Calculations on trigonal AgSe2Y (space group P-3m1) (element: Ag) with PBEsol, harmonic yield a minimum PBEsol ω_opt at Γ (< 0 if imaginary) of 52 cm-1, a PBEsol wavenumber of the highest mode at q = 0 with no LO-TO correction of 203 cm-1, a minimum phonon wavenumber over wave vectors that double the unit cell (DFT-PBEsol, negative when imaginary) of 31 cm-1, a GGA-PBEsol frequency of the leading phonon instability (negative, 0 if absent) of 0 cm-1, an ω_max (PBEsol phonons) of 234 cm-1 and a mean vibrational frequency calculated with the PBEsol functional of 118 cm-1.

Calculations on orthorhombic AuNaTe (space group Cmcm) with PBEsol, harmonic yield a minimum PBEsol ω_opt at Γ (< 0 if imaginary) of -27 cm-1, a PBEsol wavenumber of the highest mode at q = 0 with no LO-TO correction of 192 cm-1, a minimum phonon wavenumber over wave vectors that double the unit cell (DFT-PBEsol, negative when imaginary) of -32 cm-1, a GGA-PBEsol frequency of the leading phonon instability (negative, 0 if absent) of -32 cm-1 and an ω_max (PBEsol phonons) of 198 cm-1.

With PBEsol, harmonic, we obtain for HoLuS3 (space group R3) a minimum PBEsol ω_opt at Γ (< 0 if imaginary) of 69 cm-1, a PBEsol wavenumber of the highest mode at q = 0 with no LO-TO correction of 341 cm-1, a minimum phonon wavenumber over wave vectors that double the unit cell (DFT-PBEsol, negative when imaginary) of 34 cm-1, a GGA-PBEsol frequency of the leading phonon instability (negative, 0 if absent) of 0 cm-1, an ω_max (PBEsol phonons) of 347 cm-1 and a mean vibrational frequency calculated with the PBEsol functional of 182 cm-1.

Calculations on double perovskite Ba2MoNiO6 (element: Ni) with PBEsol, harmonic yield a minimum PBEsol ω_opt at Γ (< 0 if imaginary) of 122 cm-1, a PBEsol wavenumber of the highest mode at q = 0 with no LO-TO correction of 741 cm-1, a minimum phonon wavenumber over wave vectors that double the unit cell (DFT-PBEsol, negative when imaginary) of 80 cm-1, a GGA-PBEsol frequency of the leading phonon instability (negative, 0 if absent) of 0 cm-1, an ω_max (PBEsol phonons) of 741 cm-1 and a mean vibrational frequency calculated with the PBEsol functional of 307 cm-1.

Calculations on tetragonal InSe2Tl (space group I4/mcm) (element: Tl) with PBEsol, harmonic yield a minimum PBEsol ω_opt at Γ (< 0 if imaginary) of 19 cm-1, a PBEsol wavenumber of the highest mode at q = 0 with no LO-TO correction of 228 cm-1, a minimum phonon wavenumber over wave vectors that double the unit cell (DFT-PBEsol, negative when imaginary) of 13 cm-1, a GGA-PBEsol frequency of the leading phonon instability (negative, 0 if absent) of 0 cm-1, an ω_max (PBEsol phonons) of 228 cm-1 and a mean vibrational frequency calculated with the PBEsol functional of 100 cm-1.

Calculations on orthorhombic H4MgNi (space group Cmcm) with PBEsol, harmonic yield a minimum PBEsol ω_opt at Γ (< 0 if imaginary) of -29 cm-1, a PBEsol wavenumber of the highest mode at q = 0 with no LO-TO correction of 1744 cm-1, a minimum phonon wavenumber over wave vectors that double the unit cell (DFT-PBEsol, negative when imaginary) of -44 cm-1, a GGA-PBEsol frequency of the leading phonon instability (negative, 0 if absent) of -44 cm-1 and an ω_max (PBEsol phonons) of 1781 cm-1.

With PBEsol, harmonic, we obtain for orthorhombic Na3O4V (space group Pmn2_1) a minimum PBEsol ω_opt at Γ (< 0 if imaginary) of 88 cm-1, a PBEsol wavenumber of the highest mode at q = 0 with no LO-TO correction of 832 cm-1, a minimum phonon wavenumber over wave vectors that double the unit cell (DFT-PBEsol, negative when imaginary) of 44 cm-1, a GGA-PBEsol frequency of the leading phonon instability (negative, 0 if absent) of 0 cm-1, an ω_max (PBEsol phonons) of 887 cm-1 and a mean vibrational frequency calculated with the PBEsol functional of 330 cm-1.

Calculations on rhombohedral Cu6P5Zr2 (space group R-3m) with PBEsol, harmonic yield a minimum PBEsol ω_opt at Γ (< 0 if imaginary) of 46 cm-1, a PBEsol wavenumber of the highest mode at q = 0 with no LO-TO correction of 346 cm-1, a minimum phonon wavenumber over wave vectors that double the unit cell (DFT-PBEsol, negative when imaginary) of 28 cm-1, a GGA-PBEsol frequency of the leading phonon instability (negative, 0 if absent) of 0 cm-1, an ω_max (PBEsol phonons) of 381 cm-1 and a mean vibrational frequency calculated with the PBEsol functional of 212 cm-1.